First-principles data

r2SCAN on r2SCAN+rVV10 geometries run on amorphous SiOCN with 11% H (modelled as Si40O40N18C10H14), reaction Si-O + HBr → Si-Br + H-O of one molecule with one Si-O bond, at one 1.63 Å bond picked for a low transition state, with the attacked Si bonded to 4 O, and the leaving O to 2 Si at an angle of 144° to the bond (remark: not checked against measurements; the glass is a bond-switching model) finished: ΔE(free molecule + empty glass → pre-reaction complex) = -0.28 eV
rev-vdW-DF2 on r2SCAN+rVV10 geometries run on amorphous SiO2 of ordinary density, built by bond switching, reaction Si-O + HCl → Si-Cl + H-O of one molecule with one Si-O bond, at one 1.63 Å bond picked for a low product, with the attacked Si bonded to 4 O, and the leaving O to 2 Si at an angle of 130° to the bond (remark: not checked against measurements; the glass is a bond-switching model) finished: ΔE(free molecule + empty glass → pre-reaction complex) = -0.26 eV
r2SCAN+rVV10 run on borophosphosilicate glass with three B and two P to 14 Si (modelled as Si28B6P4O75), reaction P=O + H2 → P(H)-OH of one molecule with one P=O bond, at one 1.45 Å bond picked for a low product, with the attacked P bonded to 4 O, and the double bond's O to 1 P (remark: not checked against measurements; the glass is a bond-switching model) finished: ΔE(free molecule + empty glass → pre-reaction complex) = 0.33 eV
r2SCAN+rVV10 run on amorphous hydrogenated silicon carbide (a-SiC:H) containing 42 at.% hydrogen (Si40C44H60 model), reaction Si-C + H2S → Si-SH + H-C of one molecule with one Si-C bond, at one 1.9 Å bond picked as typical, with the attacked Si bonded to 4 C, and the leaving C to 2 H and 2 Si at angles of 106°, 108° and 109° to the bond (remark: not checked against measurements; the glass is a bond-switching model) finished: ΔE(free molecule + empty glass → pre-reaction complex) = 0.47 eV
r2SCAN on r2SCAN+rVV10 geometries run on GeSe (amorphous), reaction Ge-Ge + HCl → Ge-Cl + H-Ge of one molecule with one Ge-Ge bond, at one 2.52 Å bond picked as typical, with the attacked Ge bonded to 4 Ge, and the leaving Ge to 2 Se and 2 Ge at angles of 85°, 114° and 120° to the bond (remark: not checked against measurements; a learned potential made the glass) finished: ΔE(free molecule + empty glass → pre-reaction complex) = 0.82 eV
r2SCAN on r2SCAN+rVV10 geometries run on H-containing amorphous SiBCN (8 at.% H, simulated as Si28B24N54C8H10), reaction B-C + CH3OH → B-OCH3 + H-C of one molecule with one B-C bond, at one 1.65 Å bond picked for a low transition state, with the attacked B bonded to 2 N and 1 C, and the leaving C to 3 B and 1 Si at angles of 103°, 113° and 117° to the bond (remark: not checked against measurements; the glass is a bond-switching model; this glass's gap and easiest reactions may be those of defects) finished: ΔE(free molecule + empty glass → pre-reaction complex) = -0.28 eV
PBE0-D3(BJ) on r2SCAN+rVV10 geometries run on WO3 (amorphous), reaction W-O + H2O → W-OH + H-O of one molecule with one W-O bond, at one 1.76 Å bond picked for a low transition state, with the attacked W bonded to 5 O, and the leaving O to 2 W at an angle of 126° to the bond (remark: not checked against measurements; a learned potential made the glass; other bonds change too; its cells are open ones, with large voids; the search is unsure in glasses with a metal) finished: ΔE(free molecule + empty glass → pre-reaction complex) = -0.43 eV
PBE0-D3(BJ) on r2SCAN+rVV10 geometries run on La2Hf2O7 (amorphous), reaction La-O + H2O → La-OH + H-O of one molecule with one La-O bond, at one 2.5 Å bond picked for a low product, with the attacked La bonded to 7 O, and the leaving O to 2 Hf and 1 La at angles of 105° and 108° to the bond (remark: not checked against measurements; a learned potential made the glass; other bonds change too; the search is unsure in glasses with a metal; the energy may include a settling of the glass) finished: ΔE(free molecule + empty glass → pre-reaction complex) = -0.30 eV
r2SCAN on r2SCAN+rVV10 geometries run on As2Se3 (amorphous), reaction As-As + HCl → As-Cl + H-As of one molecule with one As-As bond, at one 2.55 Å bond picked for a low transition state, with the attacked As bonded to 2 Se and 1 As, and the leaving As to 1 Se and 2 As at angles of 85° and 101° to the bond (remark: not checked against measurements; a learned potential made the glass) finished: ΔE(free molecule + empty glass → pre-reaction complex) = -0.17 eV
r2SCAN on r2SCAN+rVV10 geometries run on GeSe2 (amorphous), reaction Ge-Se + H2O → Ge-OH + H-Se of one molecule with one Ge-Se bond, at one 2.34 Å bond picked for a low transition state, with the attacked Ge bonded to 4 Se, and the leaving Se to 2 Ge at an angle of 103° to the bond (remark: not checked against measurements; a learned potential made the glass) finished: ΔE(free molecule + empty glass → pre-reaction complex) = 0.20 eV
r2SCAN+rVV10 run on ZrSiO4 (amorphous), reaction Zr-O + NH3 → Zr-NH2 + H-O of one molecule with one Zr-O bond, at one 1.98 Å bond picked for a low transition state, with the attacked Zr bonded to 6 O, and the leaving O to 2 Zr at an angle of 103° to the bond (remark: not checked against measurements; a learned potential made the glass; other bonds change too; the search is unsure in glasses with a metal) finished: ΔE(free molecule + empty glass → pre-reaction complex) = -1.24 eV